ZrZn2GeN4 in P2_1/c by DFT-r2SCAN => ΔE_f -0.60 eV per atom
VNb2Te4 in P2_1/m by r²SCAN+rVV10 => magnetization M 0.00 μB/atom